DFT results

Task: estimate the r²SCAN+U+rVV10 result for PbMoBr6 in C2/m.
Answer: d_NN(Mo–Br) 2.61 Å and d_NN(Pb–Br) 2.91 Å

Task: estimate the r²SCAN+U result for monoclinic Ag1 Fe1 O6 Si2 in No. 15.
Answer: d_NN(Si–O) 1.61 Å, d_NN(Fe–O) 1.95 Å and d_NN(Ag–O) 2.47 Å

Q: What does r²SCAN+U give for monoclinic Cl8 Np1 Tl2 Y1 in No. 10?
A: The d_NN(Y–Cl) is 2.58 Å, the d_NN(Np–Cl) is 2.71 Å and the d_NN(Tl–Cl) is 3.13 Å.

Task: estimate the r²SCAN+rVV10 result for RbTlNpSe3 in P21/m.
Answer: d_NN(Np–Se) 2.70 Å, d_NN(Tl–Se) 3.05 Å and d_NN(Rb–Se) 3.34 Å

Task: estimate the r²SCAN+rVV10 result for FrBr4 in P21/c.
Answer: minimum Br–Br interatomic distance 2.43 Å and d_NN(Fr–Br) 3.65 Å

Q: What does r2SCAN give for triclinic Bi3 Na1 O10 P2 in No. 1?
A: The d_NN(P–O) is 1.52 Å, the d_NN(Bi–O) is 2.14 Å and the d_NN(Na–O) is 2.28 Å.

Q: What does r²SCAN+rVV10 give for MoSeS3Cl in P-1?
A: The minimum S–S interatomic distance is 2.02 Å, the d_NN(Mo–S) is 2.40 Å, the d_NN(Se–S) is 2.41 Å and the d_NN(Se–Cl) is 2.46 Å.

Q: What does r2SCAN give for Ta5Sn2Si in I4/mcm?
A: The minimum Si–Si interatomic distance is 2.57 Å, the minimum Ta–Ta interatomic distance is 2.57 Å, the d_NN(Ta–Si) is 2.68 Å and the d_NN(Ta–Sn) is 2.79 Å.